Calculated properties

OH-terminated amorphous HfO2 (6.7 OH nm⁻²), reaction C4H10O3P* + H2O → BuPO3H2 + OH* at a full inhibitor layer of butylphosphonic acid (bound by BuPO3H2 + OH* → PC4H10O3* + H2O; 3.3 per nm²), 1.19 nm² cell / r2SCAN+rVV10 (remark: this method missed its lab check on layers' densities and losses; one patch of a glass that a learned potential made; the saddle may be that of another motion) / saddle-point energy relative to the isolated reactants: 0.03 eV
clean molybdenum (110) surface, reaction MoOCl4 → MoOCl4* (between the inhibitors) at a full inhibitor layer of butanal (bound by butanal → C4H7O* + ½ H2; 5.9 per nm²), less one molecule per cell,, 1.54 nm² cell / optB88-vdW//r2SCAN+rVV10 (remark: not checked against measurements; the top may be a constrained point on the way into the layer) / saddle-point energy relative to the isolated reactants: -1.07 eV
OH-terminated amorphous SiO2 (4.1 OH nm⁻²), reaction O-H* + RuO4 → O-RuO3(OH)* at a full inhibitor layer of CF3COOH (bound by CF3COOH + OH* → C2O2F3* + H2O; 3.4 per nm²), 1.45 nm² cell / HSE06-D3(BJ)//r2SCAN+rVV10 (remark: not checked against measurements; one patch of a glass that a learned potential made; the slab has a lower form) / saddle-point energy relative to the isolated reactants: 1.71 eV / ETS − EIS, with the adsorbed state as initial state (IS): 2.10 eV / shift of the transition-state energy by the inhibitor, inhibited less uninhibited surface, each at its best site: 0.90 eV / final-state energy with products adsorbed, relative to reactants at infinite separation: 1.63 eV
a-Si3N4 surface bearing 4.3 NH2 groups and 4.3 NH groups per nm², reaction [C5H7O2]* + HfCpCl3 → Cl* + [C5H7O2]Hf(C5H5)Cl2 (HfCpCl3 = trichloro(cyclopentadienyl)hafnium) at a full inhibitor layer of acetylacetone (enol) (bound by Hacac + NH2* → C5H7O2* + NH3; 3.4 per nm²), 1.16 nm² cell / r2SCAN+rVV10 (remark: not checked against measurements; from a constrained structure, not a true saddle; its edge-sharing tetrahedra may be unusually reactive; one patch of a glass that a learned potential made; the slab has a lower form) / saddle-point energy relative to the isolated reactants: 3.25 eV / ETS − EIS, with the adsorbed state as initial state (IS): 4.41 eV
bare Ru(0001), reaction HfCpCl3 → C5H4Cl3Hf* + H* (by C-H scission; HfCpCl3 = trichloro(cyclopentadienyl)hafnium) at a full inhibitor layer of (dimethylamino)trimethylsilane (bound by SiMe3(NMe2) → SiC5H14N* + ½ H2; 1.9 per nm²), 1.57 nm² cell / r2SCAN+rVV10 (remark: not checked against measurements; the inhibitors move aside, over an unknown barrier; the top may be a constrained point on the way into the layer) / saddle-point energy relative to the isolated reactants: 0.29 eV / shift of the transition-state energy by the inhibitor, inhibited less uninhibited surface, each at its best site: 2.81 eV
clean tungsten (110) surface, reaction [C8H20NSi]* + HfCl4 → Cl* + [C8H20NSi]HfCl3* at a full inhibitor layer of butyl(dimethylamino)dimethylsilane (bound by SiMe2(nBu)(NMe2) → SiC8H20N* + ½ H2; 2.0 per nm²), less one molecule per cell,, 1.48 nm² cell / r2SCAN+rVV10 (remark: not checked against measurements; from a constrained structure, not a true saddle) / saddle-point energy relative to the isolated reactants: 0.32 eV / ETS − EIS, with the adsorbed state as initial state (IS): 0.91 eV
pristine TiN(100), reaction Ru(PhEt)(Et-chd) → Ru(PhEt)* + Et-chd* (Ru(PhEt)(Et-chd) = (1-ethyl-1,4-cyclohexadiene)(ethylbenzene)ruthenium) at a full inhibitor layer of ethanol (bound by EtOH → C2H5O* + ½ H2; 6.7 per nm²), 1.78 nm² cell / r2SCAN+rVV10 (remark: not checked against measurements; a surface atom is drawn up, over an unknown barrier; from a constrained structure, not a true saddle) / saddle-point energy relative to the isolated reactants: 5.71 eV / shift of the transition-state energy by the inhibitor, inhibited less uninhibited surface, each at its best site: 5.60 eV
OH-terminated amorphous Al2O3 (7.2 OH nm⁻²), reaction O-H* + GaMe3 → O-GaMe2* + CH4 (GaMe3 = trimethylgallium) at a full inhibitor layer of (dimethylamino)trimethylsilane (bound by SiMe3(NMe2) + H* → SiC3H9* + C2H7N; 2.7 per nm²), 1.11 nm² cell / HSE06-D3(BJ)//r2SCAN+rVV10 (remark: not checked against measurements; one patch of a glass that a learned potential made; the slab has a lower form) / saddle-point energy relative to the isolated reactants: 0.39 eV / ETS − EIS, with the adsorbed state as initial state (IS): 1.06 eV / shift of the transition-state energy by the inhibitor, inhibited less uninhibited surface, each at its best site: 1.18 eV / final-state energy with products adsorbed, relative to reactants at infinite separation: -1.46 eV / ΔEr for non-interacting reactants going to non-interacting products: -1.30 eV